Computed values

According to PET-MAD-S 1.6 (machine-learned potential), Ca₄CdLi₂Zn in R3̄m (+1.5% biaxial strain in the (0001) plane) has an energy relative to the unstrained cell of 2.275 meV/atom and a mean in-plane stress, positive in tension of 0.859 GPa.
According to GFN1-xTB (tight binding), MoN₆Ti₅ in C2/m (-3.6% uniaxial strain along [001], other dimensions held) has an energy relative to the unstrained cell of 11.17 meV/atom and a uniaxial stress, positive in tension of -12.14 GPa.
At the PET-MAD-S 1.6 (machine-learned potential) level, RbF in Fm-3m (+1% uniaxial strain along [110]) shows an energy relative to the unstrained cell of 0.124 meV/atom and a uniaxial stress, positive in tension of 0.212 GPa.
At the Tersoff (force field) level, silicon dioxide (SiO₂) in Fd3̄m (+1% biaxial strain in the (111) plane) shows an energy relative to the unstrained cell of 2.022 meV/atom and a mean in-plane stress, positive in tension of 1.782 GPa.
At the MS2 level, ordered Si₀.₅Ge₀.₂₅Sn₀.₂₅ in P4̄m2 (+2% biaxial strain in the (001) plane, other dimensions held) shows an energy relative to the unstrained cell of 9.682 meV/atom and a mean in-plane stress, positive in tension of 3.196 GPa.
At the Tersoff (force field) level, Ge3Si2 in R3m (+3% biaxial strain in the (100) plane) shows an energy relative to the unstrained cell of 22.15 meV/atom and a mean in-plane stress, positive in tension of 5.204 GPa.
According to MACE-MPA-0 (machine-learned potential), LaLuNbO₈Ta in P2 (+2% biaxial strain in the (010) plane, other dimensions held) has an energy relative to the unstrained cell of 11.43 meV/atom and a mean in-plane stress, positive in tension of 6.655 GPa.
According to r2SCAN, Al2O3 in R3m (-0.75% biaxial strain in the (0001) plane) has an energy relative to the unstrained cell of 1.934 meV/atom and a mean in-plane stress, positive in tension of -4.650 GPa.